Calculated properties

formula & space group & case & theory & remark & result & measured \\
\hline
cubic cadmium selenide & F-43m, No. 216 & - & PBEsol & - & hole mass (harmonic mean over directions) 0.132 m_e & CdSe (P63mc): hole mass 0.6 m_e (density-of-states) \\
r-boron nitride & - & 2D sheet, 4-layer stack & LDA & - & hole mass (harmonic mean over directions) 1.092 m_e & - \\
monoclinic Al2AsGa2P3 & Cm, No. 8 & - & r2SCAN & - & hole mass (harmonic mean over directions) 0.245 m_e & - \\
Zn4TeSSe2 & Cm & - & PBE & - & hole mass (harmonic mean over directions) 0.239 m_e & - \\
rhombohedral AlO6Y3 & R3, No. 146 & - & r2SCAN & doubtful & hole mass (harmonic mean over directions) 2.241 m_e & - \\
InGaSSe & R3m & sheet, 3 layers & PBE+D3(BJ) & doubtful & hole mass (harmonic mean over directions) 2.689 m_e & - \\
monoclinic AlGa3Li4O8 & C2, No. 5 & - & PBEsol & doubtful & hole mass (harmonic mean over directions) 2.198 m_e & - \\
trigonal Mg4N8Si3Sn & P3m1, No. 156 & - & PBE & doubtful & hole mass (harmonic mean over directions) 0.845 m_e & - \\
BaSrTiSnO6 & I-4 & - & PBE+U & doubtful & hole mass (harmonic mean over directions) 1.345 m_e & - \\
Cd3ZnTe3S & R3m & - & PBEsol & - & hole mass (harmonic mean over directions) 0.204 m_e; shear modulus (Hill average) 16.41 GPa; Young's modulus (Hill average) 44.16 GPa; highest zone-centre vibration of the computed cell 257.1 cm⁻¹; energy of mixing from Cd3ZnTe4 and Cd3ZnS4 in the P-43m structure 28.82 meV/atom; Poisson's ratio (Hill average) 0.346 & - \\
monoclinic Al5As4GaP2 & Cm, No. 8 & - & PBEsol & - & hole mass (harmonic mean over directions) 0.246 m_e; energy of mixing from Ga3PAs2 and Al3PAs2 in the Imm2 structure 3.795 meV/atom & - \\
InTe & P63/mmc & - & PBE+D3 & - & hole mass (harmonic mean over directions) 0.119 m_e & InTe (tetragonal, I4/mcm): hole mass 0.26 m_e \\
monoclinic AsCs2H4O8P & Pm, No. 6 & - & PBE & doubtful & hole mass (harmonic mean over directions) 6.844 m_e & - \\
orthorhombic AlN3Sc2 & Cmc21, No. 36 & - & LDA & - & hole mass (harmonic mean over directions) 0.413 m_e & - \\
monoclinic Al3Ga2InP2Sb4 & C2, No. 5 & - & r2SCAN & - & hole mass (harmonic mean over directions) 0.168 m_e; highest zone-centre vibration of the computed cell 376.5 cm⁻¹; energy of mixing from In2GaPSb2 and Al2GaPSb2 in the I-4m2 structure 0.620 meV/atom & - \\
monoclinic Bi2S3SbScTe3 & Cm, No. 8 & - & optB88-vdW & - & hole mass (harmonic mean over directions) 0.259 m_e; shear modulus (Hill average) 19.33 GPa; Young's modulus (Hill average) 48.03 GPa; highest zone-centre vibration of the computed cell 239.2 cm⁻¹; energy of mixing from Bi2Sb2S3Te3 and Bi2Sc2S3Te3 in the Cm structure -12.68 meV/atom & - \\